Simulation summary

Q: What does DFT (r2SCAN) give for Sr3Ni6As4P2 in Immm?
A: The ρλ along the worst axis is 36.5 ×10⁻¹⁶ Ω m².

Q: What does DFT (r2SCAN) give for tetragonal ZnRhMg2Ba in P4/mmm?
A: The ρλ along the worst axis is 18.0 ×10⁻¹⁶ Ω m².

Q: What does DFT (r2SCAN) give for hexagonal Ru3Mo in P-6m2?
A: The ρλ along the worst axis is 6.85 ×10⁻¹⁶ Ω m².

Q: What does DFT (r2SCAN) give for monoclinic Fe2Y3Ge4 in C2/m?
A: The ρλ along the worst axis is 60.4 ×10⁻¹⁶ Ω m².

Q: What does DFT (r2SCAN) give for hexagonal In5Ba5Si in P-6m2?
A: The ρλ along the worst axis is 61.1 ×10⁻¹⁶ Ω m².

Task: estimate the DFT (r2SCAN) result for tetragonal AuCu4Ca2As3 in P-4m2.
Answer: ρλ along the worst axis 41.7 ×10⁻¹⁶ Ω m²

Task: estimate the DFT (r2SCAN) result for CuVTe2 in P21/m.
Answer: ρλ along the worst axis 262 ×10⁻¹⁶ Ω m² and current spin polarization 34 %

Q: What does DFT (r2SCAN) give for orthorhombic Zn2Gd in Imma?
A: The ρλ along the worst axis is 16.0 ×10⁻¹⁶ Ω m² and the current spin polarization is 10 %.

Task: estimate the DFT (r2SCAN) result for hexagonal Al3IrZr2 in P63/mmc.
Answer: ρλ along the worst axis 35.2 ×10⁻¹⁶ Ω m² and current spin polarization -2 %

Q: What does DFT (r2SCAN) give for hexagonal Ni4ScB in P6/mmm?
A: The ρλ along the worst axis is 22.5 ×10⁻¹⁶ Ω m².

Q: What does DFT (r2SCAN) give for orthorhombic AuY3O in Cmcm?
A: The ρλ along the worst axis is 67.6 ×10⁻¹⁶ Ω m².

Q: What does DFT (r2SCAN) give for tetragonal NiSr2AsN in P4/mmm?
A: The ρλ along the worst axis is 205 ×10⁻¹⁶ Ω m².